DFT results

According to r²SCAN+rVV10, the reaction Sn-O + H2O → Sn-OH + H-O of one molecule with one Sn-O bond in a-SnO2 (for one 2.04 Å Sn–O linkage taken as typical, its attacked Sn starting with 7 bonds to O and its outgoing O with 3 to Sn at 109° and 133° to the linkage, once the molecule has reacted) (remark: a learned potential made the glass; other bonds change too) has a Sn(attacked)–O(leaving) distance of 3.40 Å, a Sn–O_mol distance at the attacked Sn of 2.03 Å, a separation of the migrating hydrogen from the molecule-derived oxygen of 2.05 Å and a separation between the departing oxygen and the hydrogen being transferred of 0.96 Å.